Computed values

According to DFT-PBEsol, FeCoF4 in Cmmm has a largest atomic spin magnetic moment of 3.651 μB.
In the lab, unstrained NiO (NaCl type, rhombohedrally distorted, R-3m) shows an ordered moment of 1.8 μB (for Ni). According to DFT-PBEsol, NiO in R-3m (-2% uniaxial strain along [11-20]) has a largest atomic spin magnetic moment of 1.258 μB, a ΔE vs. the undeformed cell of 1.965 meV per atom and a uniaxial stress σ (positive in tension) of -3.517 GPa.
According to HSE03, LaYV2O6 in P4/mmm (remark: not the ground state; doubtful) has a largest atomic spin magnetic moment of 1.394 μB.
At the HSEsol level, Mo3CrN4 in C2/m (at 15 GPa) shows a largest atomic spin magnetic moment of 2.133 μB.
According to DFT-PBE, Li8CoO6 in P63cm (+2% uniaxial strain along [0001], other dimensions held) has a largest atomic spin magnetic moment of 0.706 μB.
According to LDA+U, Zr2WTiO8 in Pm has a largest atomic spin magnetic moment of 0.000 μB.
At the DFT-r2SCAN level, WCrO4 in P-421m shows a largest atomic spin magnetic moment of 2.142 μB.
At the DFT-PBEsol level, TaRuO4 in P21/c (+3.6% uniaxial strain along [001]) shows a largest atomic spin magnetic moment of 0.318 μB, a ΔE vs. the undeformed cell of 10.45 meV per atom and a uniaxial stress σ (positive in tension) of 9.423 GPa.
According to DFT-PBE, RhCo3Al10 in P63/mmc has a largest atomic spin magnetic moment of 0.000 μB.
At the DFT-PBEsol level, Ti3Co3Ge2Si in P-62m (-0.5% biaxial strain in the (0001) plane) shows a largest atomic spin magnetic moment of 0.000 μB, a ΔE vs. the undeformed cell of 0.623 meV per atom and an average in-plane normal stress (+ tensile, − compressive) of -1.351 GPa.
According to DFT-PBE, ZrFe6Sn6 in P6/mmm has a largest atomic spin magnetic moment of 2.340 μB.
According to DFT-PBEsol, MnGaS2I in P2/m has a largest atomic spin magnetic moment of 3.913 μB.